DFT results

a short-circuited SrNbO$_3$/KNbO$_3$/SrNbO$_3$ (001) capacitor with a tetragonal P4mm film and SrO-terminated electrodes (17 cation planes thick, ending in NbO2, cubic perovskite SrNbO3 strained to fit the film, started as one domain, polarity named as it started, at the interface that the polarization points toward) was studied in r²SCAN+rVV10 (remark: not checked against measurements; the film split into two opposed domains, so its polarization and field are only means), where its interfacial Nb–O contact density (Nb in the film, O in the electrode) equals 6.3 per nm², its min. contact length (film Nb to electrode O) equals 2.16 angstrom, its mean contact distance between the film's niobium and the electrode's oxygen atoms equals 2.16 angstrom, its interfacial O–Sr contact density (O in the film, Sr in the electrode) equals 25.4 per nm², its min. contact length (film O to electrode Sr) equals 2.65 angstrom and its mean contact distance between the film's oxygen and the electrode's strontium atoms equals 2.65 angstrom.